VBaAsO6 (P312), neutral As self-interstitial (As_i), 27-atom supercell / r²SCAN / total magnetic moment per cell 3 Bohr magnetons / maximum local spin moment 0.809 Bohr magnetons
AlGa6InN8 (P3m1), neutral N vacancy defect (Vac_N) (site 3 of 8), 48-atom supercell / r²SCAN+D3(BJ)-ATM (remark: doubtful) / total magnetic moment per cell 0.442 Bohr magnetons / maximum local spin moment 0.022 Bohr magnetons
3R-GaSe, Hf substituting for Ga (Hf_Ga) (site 2 of 2), 1 of 14 replaced / rVV10 (remark: doubtful: this method may have relaxed the cell to another structure than the given one) / total magnetic moment per cell 0.330 Bohr magnetons / maximum local spin moment 0.085 Bohr magnetons
In6P4AsSb (P3m1), Ge substituting for As (Ge_As), 1 of 4 replaced / r²SCAN (remark: doubtful: the moment doesn't fit the electron count, so bands are partly filled on this k-mesh) / total magnetic moment per cell 0.556 Bohr magnetons / maximum local spin moment 0.062 Bohr magnetons